| Formula | System | Functional | Remark | Result |
|---|---|---|---|---|
| amorphous InGaZnO4 of low density (5.24 g/cm³) | Ga atom (with a share of the trapped electrons; neighbours O at 1.88, 1.91 and 1.93 Å; nearest metal Zn at 2.51 Å; 1.46 Å from the defect) at an O vacancy (charge 0; the missing O was bonded to 1 In, 1 Ga and 1 Zn; nearest metals Ga at 1.5 Å, Zn at 1.7 Å, In at 2.3 Å, Zn at 3.0 Å and Zn at 3.2 Å) | r²SCAN ΔSCF | not checked against measurements; a learned potential made the glass; the structure isn't a minimum in HSE06 | Ga 2p core-level binding energy shift relative to the Ga average in the defect-free film -0.39 eV |
| α-cristobalite SiO2(101) surface with 4.9 single silanol groups per nm² | band of the bend of CH bonded to two C and Hf (mixed with the bend of OH bonded to Si; the 5th highest in wavenumber of 6 such; 3 modes per cell) at the reacting site after the step O-Hf(C5H5)(NMe2)2* → O-HfH(C5H5)(NMe2)* + MeN=CH2 (earlier: HfCp(NMe2)3 binds at O-H and loses NMe2 as HNMe2), computational cell 1.6 nm² in area | rev-vdW-DF2 | such values missed their lab check in r2SCAN+rVV10; the product may have lower forms | intensity-weighted centroid of the harmonic frequencies 895 1/cm |